S vacancy with added NH near the interface of amorphous HfO$_{2}$ on single-layer WS$_{2}$, located in the single layer of WS$_{2}$, 1.5 Å off interface #1 by r2SCAN+rVV10 (remark: one site in one model; the passivant doesn't stay bonded at the defect; includes a wider rearrangement of the stack; the same calculation in HSE06 missed its lab check) => transition level above valence band of monolayer WS2 (+1/0) 0.20 eV